DFT results

crystal  space group  case  method  remark  result
SrZn  P63/mmc  -  r2SCAN+rVV10  -  layer strain upon isolation from the bulk 0.5 %; centre-to-centre layer separation in the crystal 7.87 Å; closest atomic contact between neighboring layers 4.57 Å
Be₂(BO₃)F  R3̄c, no. 167  (0001) facet, terminated by a half layer of F, with Be beneath, from the bulk band edges  r2SCAN  -  valence band maximum below the vacuum level 10.3 eV
Ba2ScO3F  I4mm  La on Ba's site, site 2a at 0 0 0.28  r2SCAN with HSE06 band edges  further charges may be stable  unpaired electron count at charge +1 0.00; unpaired electron count at charge 0 1
BiAsSe  Pnma, no. 62  (001) facet, Se-terminated, with Bi and As beneath  r2SCAN+rVV10  -  half the trace of the surface stress tensor (tensile positive) 0.9 N/m
Mo₂N  I4₁/amd, no. 141  dilute solid solution of iron  r2SCAN  it replaces Mo; with a chemical potential of 0.0 eV for the replaced atom  enthalpy of solution from the pure element 0.53 eV
ZnVO₃  Cmcm, no. 63  (010) facet, O-terminated, with ZnV beneath  r2SCAN+U  -  specific surface energy 0.8 J/m²
CuAu-I ordered In₀.₅Ga₀.₅As  P4̄m2, no. 115  S substituting for As complexed with Te substituting for As, an ordered alloy  HSE06  shallow levels aren't counted  sole stable charge state q 2 e
BaNb2O6  Pbam  neutral Nb vacancy, Nb-rich  r2SCAN  -  energy of formation 13.7 eV
LaInTeO₆  P3̄1c, no. 163  (0001) facet, terminated by a half layer of La, with 3 O beneath, from the bulk band edges  r2SCAN  -  electron affinity 1.6 eV
Ca₂FeRhO₆  P1̄, no. 2  (001) facet, terminated by a half layer of Fe, with O beneath  r2SCAN  -  Fe surface-atom displacement along the outward normal, referenced to the slab center -0.38 Å
Sr2VN3  C2/c  V vacancy, in the growth that favours it most  r2SCAN with HSE06 band edges  further charges may be stable  E_form at the VBM (q = +3) 0.29 eV; E_form at the VBM (q = +2) 1.49 eV; E_form at the VBM (q = +1) 1.85 eV; E_form at the VBM (q = 0) 3.56 eV; E_form at the VBM (q = -1) 5.80 eV; E_form at the VBM (q = -2) 8.01 eV
high-pressure clinoenstatite (MgSiO3)  C2/c  Si on Mg's site, site 4e at 0 0.1 0.25  r2SCAN with HSE06 band edges  further charges may be stable  charge-state transition level (+2/0) referenced to the VBM 4.80 eV; charge-state transition level (+2/0) under the CBM 1.84 eV